Calculated properties

[r²SCAN on HSE06 geometries] β-Si3N4 (P63/m), Sb on N's site, charge +1, spin 1/2, on the N site with 3 Si at a mean 1.74 Å, about Cs symmetry (remark: this charge is never the stable one): net spin on all the N atoms = 0.44 electrons, net spin on all the Sb atoms = 0.35 electrons, net spin on all the Si atoms = 0.21 electrons